Calculated properties

| Compound | Space group | Case | Method | Remark | Heat of formation [eV per atom] | measured |
|---|---|---|---|---|---|---|
| rock-salt tungsten mononitride | - | - | LDA | - | -0.14 | WN (phase not stated): formation enthalpy = -24 kJ/mol, or -0.124 eV/atom |
| W2Sn2SSe7 | P3m1 | - | MACE-MPA-0 (machine-learned potential) | doubtful: it includes the strain energy of another functional's geometry | -0.24 | - |
| ZrSn3S4Se4 | P3m1 | - | LAK | doubtful: it includes the strain energy of another functional's geometry | -0.68 | - |
| CdLa2P2Te | P-6m2 | - | PBE | - | -1.02 | - |
| rutile palladium dioxide | - | - | MACE-MPA-0 (machine-learned potential) | - | -0.43 | - |
| copper(II) selenide (CuSe) | P6_3mc | - | MACE-MPA-0 (machine-learned potential) | - | -0.13 | CuSe (α, P63/mmc): formation enthalpy = -39.5 kJ/mol (298.15 K, direct synthesis calorimetry) |
| CdZnSe2 | P3m1 | - | LDA | doubtful: it includes the strain energy of another functional's geometry | -0.57 | - |
| SnSiO4 | C222_1 | - | MACE-MPA-0 (machine-learned potential) | - | -2.22 | - |
| ZnSiN2 | R3m | - | PBE+D3(BJ) | doubtful: it includes the strain energy of another functional's geometry | -0.56 | - |
| NaGaZr2O6 | P4/mmm | - | PBE | doubtful: it includes the strain energy of another functional's geometry | -2.25 | - |
| In2Bi | P63/mmc | - | PET-OMAD-S (machine-learned potential) | - | 0.00 | - |
| Ag3Cu3AlSn | Pm | - | PBE+D3(BJ) | doubtful: it includes the strain energy of another functional's geometry | 0.00 | - |
| IrCo2Ag | P4/mmm | - | PBE | - | 0.37 | - |
| In3Al3P3Sb2As | P1 | - | PBE+D4 | doubtful: it includes the strain energy of another functional's geometry | -0.24 | - |
| CdSnHg2S4 | Pmmm | - | PET-MAD-S 1.6 (machine-learned potential) | - | -0.35 | - |
| InBPAs | Pmm2 | - | PET-OMAD-S (machine-learned potential) | - | 0.10 | - |
| CdZn3S4 | P3m1 | - | PBE | - | -0.77 | - |
| Mo2Se3Te | P-3m1 | P-3m1 configuration, 6% heteroatomic pairs | PET-OMat-S+D3(BJ) (machine-learned potential) | - | -0.56 | - |
| CuCdZn4O6 | R3 | - | LDA | - | -1.41 | - |
| InAlO3 | C2/m | - | MACE-MPA-0 (machine-learned potential) | - | -2.32 | - |
| Hg4ZnTe5 | R3m | - | PBEsol | - | -0.18 | - |
| H2NiO2 | P-3m1 | started as P-3m1 | SCAN | doubtful: it includes the strain energy of another functional's geometry | -1.20 | formation enthalpy = -129.8 kcal/mol (298 K) |
| Cd4SSe2Te | P3m1 | - | r²SCAN | - | -0.69 | - |
| Y3Sc4N7 | R-3m | R-3m configuration, 29% heteroatomic pairs | r²SCAN | - | -2.04 | - |